{"compound": "PNO", "space_group": "I2₁2₁2₁", "method": "DFT (LDA)", "volume [Å³ per atom]": 12.3}